First-principles data

* trigonal Al$_{3}$Ni$_{2}$ [P$\bar{3}$m1], Cu$_\text{Al}$ center, Al 1a site: RPBE (remark: not checked against measurements) relative formation energy of Cu (most stable site = 0) under extreme Ni-rich conditions, at which a native defect forms at no energy cost 0.75 eV, relative formation energy of Cu (most stable site = 0) under extreme Al-rich conditions, at which a native defect forms at no energy cost 2.09 eV, relative formation energy of Cu (most stable site = 0) at chemical potentials midway between the two limits 1.35 eV
* cubic ruthenium aluminide [Pm$\bar{3}$m], Cu$_\text{Al}$ center: RPBE (remark: not checked against measurements) relative formation energy of Cu (most stable site = 0) under extreme Ru-rich conditions, at which a native defect forms at no energy cost 0.00 eV, relative formation energy of Cu (most stable site = 0) under extreme Al-rich conditions, at which a native defect forms at no energy cost 2.08 eV, relative formation energy of Cu (most stable site = 0) at chemical potentials midway between the two limits 1.04 eV
* cubic ruthenium monosilicide [Pm$\bar{3}$m], Cu$_\text{Ru}$ center: RPBE (remark: not checked against measurements) relative formation energy of Cu (most stable site = 0) under extreme Ru-rich conditions, at which a native defect forms at no energy cost 1.47 eV, relative formation energy of Cu (most stable site = 0) under extreme Si-rich conditions, at which a native defect forms at no energy cost 0.00 eV, relative formation energy of Cu (most stable site = 0) at chemical potentials midway between the two limits 0.23 eV
* tetragonal niobium trialuminide [I4/mmm], Cu$_\text{Nb}$ center, Al3Ti-type structure: DFT-PBEsol (remark: not checked against measurements) relative formation energy of Cu (most stable site = 0) under extreme Al-rich conditions, at which a native defect forms at no energy cost 0.00 eV, relative formation energy of Cu (most stable site = 0) under extreme Nb-rich conditions, at which a native defect forms at no energy cost 2.97 eV, relative formation energy of Cu (most stable site = 0) at chemical potentials midway between the two limits 0.93 eV
* TaSi2 [P6222], Cu on Ta's site: DFT-r2SCAN (remark: not checked against measurements) relative formation energy of Cu (most stable site = 0) under extreme Ta-rich conditions, at which a native defect forms at no energy cost 4.52 eV, relative formation energy of Cu (most stable site = 0) under extreme Si-rich conditions, at which a native defect forms at no energy cost 0.00 eV, relative formation energy of Cu (most stable site = 0) at chemical potentials midway between the two limits 1.41 eV
* orthorhombic titanium monosilicide [Pnma], Cu$_\text{Si}$ center: RPBE (remark: not checked against measurements) relative formation energy of Cu (most stable site = 0) under extreme Ti-rich conditions, at which a native defect forms at no energy cost 0.00 eV, relative formation energy of Cu (most stable site = 0) under extreme Si-rich conditions, at which a native defect forms at no energy cost 2.19 eV, relative formation energy of Cu (most stable site = 0) at chemical potentials midway between the two limits 0.00 eV
* tetragonal molybdenum disilicide [I4/mmm], Cu$_\text{Si}$ center: RPBE (remark: not checked against measurements) relative formation energy of Cu (most stable site = 0) under extreme Mo-rich conditions, at which a native defect forms at no energy cost 0.00 eV, relative formation energy of Cu (most stable site = 0) under extreme Si-rich conditions, at which a native defect forms at no energy cost 2.88 eV, relative formation energy of Cu (most stable site = 0) at chemical potentials midway between the two limits 0.00 eV
* cubic rhodium aluminide [Pm$\bar{3}$m], Cu$_\text{Al}$ center: DFT-r2SCAN (remark: not checked against measurements) relative formation energy of Cu (most stable site = 0) under extreme Rh-rich conditions, at which a native defect forms at no energy cost 0.00 eV, relative formation energy of Cu (most stable site = 0) under extreme Al-rich conditions, at which a native defect forms at no energy cost 0.76 eV, relative formation energy of Cu (most stable site = 0) at chemical potentials midway between the two limits 0.00 eV
* NiSi [Pnma], Cu on Ni's site: RPBE (remark: not checked against measurements) relative formation energy of Cu (most stable site = 0) under extreme Ni-rich conditions, at which a native defect forms at no energy cost 1.46 eV, relative formation energy of Cu (most stable site = 0) under extreme Si-rich conditions, at which a native defect forms at no energy cost 0.00 eV, relative formation energy of Cu (most stable site = 0) at chemical potentials midway between the two limits 0.00 eV
* cubic AlIr [Pm$\bar{3}$m], Cu$_\text{Al}$ center: DFT-PBEsol (remark: not checked against measurements) relative formation energy of Cu (most stable site = 0) under extreme Ir-rich conditions, at which a native defect forms at no energy cost 0.00 eV, relative formation energy of Cu (most stable site = 0) under extreme Al-rich conditions, at which a native defect forms at no energy cost 0.00 eV, relative formation energy of Cu (most stable site = 0) at chemical potentials midway between the two limits 0.00 eV
* tetragonal Al$_{3}$Ru$_{2}$ [I4/mmm], Cu$_\text{Al}$ center, 4e sublattice of Al: DFT-r2SCAN (remark: not checked against measurements) relative formation energy of Cu (most stable site = 0) under extreme Ru-rich conditions, at which a native defect forms at no energy cost 0.00 eV, relative formation energy of Cu (most stable site = 0) under extreme Al-rich conditions, at which a native defect forms at no energy cost 2.11 eV, relative formation energy of Cu (most stable site = 0) at chemical potentials midway between the two limits 0.34 eV
* NiSi2 [Fm-3m], Cu on Si's site: RPBE (remark: not checked against measurements; the real crystal may never be dilute in its defects) relative formation energy of Cu (most stable site = 0) under extreme Ni-rich conditions, at which a native defect forms at no energy cost 0.00 eV, relative formation energy of Cu (most stable site = 0) under extreme Si-rich conditions, at which a native defect forms at no energy cost 0.54 eV, relative formation energy of Cu (most stable site = 0) at chemical potentials midway between the two limits 0.00 eV
* cubic AlMo$_{3}$ [Pm$\bar{3}$n], Cu$_\text{Al}$ center: RPBE (remark: not checked against measurements) relative formation energy of Cu (most stable site = 0) under extreme Mo-rich conditions, at which a native defect forms at no energy cost 0.00 eV, relative formation energy of Cu (most stable site = 0) under extreme Al-rich conditions, at which a native defect forms at no energy cost 0.47 eV, relative formation energy of Cu (most stable site = 0) at chemical potentials midway between the two limits 0.00 eV